First-principles data

When an interstitial nitrogen atom in beta-MoSi2 is calculated with DFT (r2SCAN) (remark: this charge state isn't settled), the distance between N and its nearest neighbor Si in the -3 charge state is 1.71 Å.

When interstitial N in zinc-blende GeSi (F-43m) is calculated with DD-RSH-CAM, the distance between N and its nearest neighbor Si in the +1 charge state is 1.73 Å, the distance between N and its nearest neighbor Si in the 0 charge state is 1.71 Å and the distance between N and its nearest neighbor Si in the -1 charge state is 1.69 Å.

We ran DFT (r2SCAN) on a substitutional nitrogen impurity in Si and found that its distance between N and its nearest neighbor Si in the 0 charge state is 1.87 Å, its magnitude of the N displacement from its lattice site for defect charge 0 is 0.46 Å, its distance between N and its nearest neighbor Si in the -1 charge state is 1.85 Å and its magnitude of the N displacement from its lattice site for defect charge -1 is 0.56 Å.